Simulation summary

UPm6S12 (space group R-3)
functional: r²SCAN+rVV10
NN U–S separation: 2.55 Å
NN Pm–S separation: 2.74 Å

Ni4MoW (space group Pmmm)
functional: DFT-r2SCAN
NN Mo–Ni separation: 2.53 Å
NN W–Ni separation: 2.53 Å

CuGeO3 (copper germanate) (space group P-1)
functional: DFT-r2SCAN
NN Ge–O separation: 1.71 Å
NN Cu–O separation: 1.89 Å

AlCoSc (space group Pnma)
functional: DFT-r2SCAN
NN Co–Al separation: 2.37 Å
NN Sc–Co separation: 2.64 Å

Np3CdRb2S8 (space group Cm)
functional: r²SCAN+rVV10
NN Cd–S separation: 2.59 Å
NN Np–S separation: 2.66 Å
NN Rb–S separation: 3.15 Å

CoVSc (space group Imma)
functional: DFT-r2SCAN
NN V–Co separation: 2.47 Å
NN Sc–Co separation: 2.80 Å

Cs3ReO5 (space group Cmcm)
functional: DFT-r2SCAN
NN Re–O separation: 1.79 Å
NN Cs–O separation: 2.99 Å

Ga8Ag2Ir (space group C2/m)
functional: DFT-r2SCAN
NN Ir–Ga separation: 2.48 Å
shortest Ga–Ga distance: 2.53 Å
NN Ag–Ga separation: 2.62 Å

CaLaPd2Pt6B2 (space group P6/mmm)
functional: DFT-r2SCAN
NN Pt–B separation: 2.20 Å
NN Pd–Pt separation: 2.78 Å
NN La–Pt separation: 3.14 Å
NN Ca–Pd separation: 3.17 Å

Sn4InMg (space group P21/c)
functional: DFT-r2SCAN
NN Mg–Sn separation: 3.08 Å
NN In–Sn separation: 3.15 Å
shortest Sn–Sn distance: 3.15 Å

VPt8Zn2 (space group C2/m)
functional: DFT-r2SCAN
NN Pt–Zn separation: 2.66 Å
NN V–Pt separation: 2.70 Å
shortest Pt–Pt distance: 2.72 Å

NiCuAuIn (space group F-43m)
functional: DFT-r2SCAN
NN Cu–Au separation: 2.68 Å
NN Ni–Au separation: 2.68 Å
NN Ni–In separation: 2.68 Å

Ti2Ge (space group I4/mcm)
functional: DFT-r2SCAN
shortest Ge–Ge distance: 2.53 Å
shortest Ti–Ti distance: 2.65 Å

AgPt5Pd12 (space group C2/m)
functional: DFT-r2SCAN
shortest Pd–Pd distance: 2.74 Å
NN Pd–Pt separation: 2.75 Å
shortest Pt–Pt distance: 2.75 Å
NN Pd–Ag separation: 2.78 Å

Na2Sr3CeS6 (space group C2/m)
functional: r²SCAN+rVV10
NN Ce–S separation: 2.75 Å
NN Na–S separation: 2.93 Å
NN Sr–S separation: 2.93 Å

ZnNiMoO9P2 (space group Pnma)
functional: r²SCAN+U
NN P–O separation: 1.52 Å
NN Mo–O separation: 1.91 Å
NN Zn–O separation: 2.00 Å
NN Ni–O separation: 2.04 Å

FeHoSi (space group P4/nmm)
functional: DFT-r2SCAN
NN Fe–Si separation: 2.49 Å
NN Ho–Si separation: 2.89 Å

TiMoCr4 (space group F-43m)
functional: DFT-r2SCAN
shortest Cr–Cr distance: 2.40 Å
NN Mo–Cr separation: 2.81 Å
NN Ti–Cr separation: 2.82 Å

AgBrF3 (space group P1)
functional: r²SCAN+rVV10
NN Br–F separation: 1.83 Å
NN Ag–F separation: 2.06 Å

SrRa2Cl6 (space group Immm)
functional: r²SCAN+rVV10
NN Sr–Cl separation: 3.03 Å
NN Ra–Cl separation: 3.21 Å

FeCuNa2F7 (space group C2/c)
functional: r²SCAN+U
NN Cu–F separation: 1.88 Å
NN Fe–F separation: 1.93 Å
NN Na–F separation: 2.14 Å

CaSi3 (space group I4/mmm)
functional: DFT-r2SCAN
shortest Si–Si distance: 2.37 Å
NN Ca–Si separation: 3.09 Å

Al5Zn6Ag (space group C2/m)
functional: DFT-r2SCAN
NN Zn–Al separation: 2.72 Å
NN Ag–Zn separation: 2.75 Å

Ca2Cu3AlGe4 (space group P-4m2)
functional: DFT-r2SCAN
NN Cu–Ge separation: 2.39 Å
NN Al–Ge separation: 2.55 Å
NN Ca–Cu separation: 3.09 Å

Zn5Au3Mg2 (space group Cmc21)
functional: DFT-r2SCAN
shortest Zn–Zn distance: 2.51 Å
NN Au–Zn separation: 2.54 Å
NN Mg–Zn separation: 2.78 Å
NN Mg–Au separation: 2.79 Å

C12H12Cu2O4S4 (space group P21/c)
functional: r²SCAN+rVV10
NN H–C separation: 1.09 Å
NN C–O separation: 1.25 Å
shortest C–C distance: 1.40 Å
NN C–S separation: 1.79 Å
NN Cu–O separation: 1.99 Å

AuRhMg2 (space group P4/mmm)
functional: DFT-r2SCAN
NN Mg–Au separation: 2.75 Å
NN Mg–Rh separation: 2.75 Å

NpLi2N2 (space group P-3m1)
functional: DFT-r2SCAN
NN Li–N separation: 2.08 Å
NN Np–N separation: 2.38 Å

RbEu(NH2)3 (space group C2/c)
functional: DFT-r2SCAN
NN N–H separation: 1.02 Å
NN Eu–N separation: 2.59 Å
NN Rb–N separation: 3.06 Å

C18H10N4O4Zn (space group P-1)
functional: r²SCAN+rVV10
NN C–H separation: 1.08 Å
NN C–O separation: 1.23 Å
NN C–N separation: 1.32 Å
shortest C–C distance: 1.33 Å
NN Zn–O separation: 1.94 Å

Ag4Al3 (space group Cm)
functional: DFT-r2SCAN
NN Ag–Al separation: 2.73 Å
shortest Ag–Ag distance: 2.78 Å

PtCoF6 (space group P-31c)
functional: r²SCAN+U
NN Pt–F separation: 1.95 Å
NN Co–F separation: 2.03 Å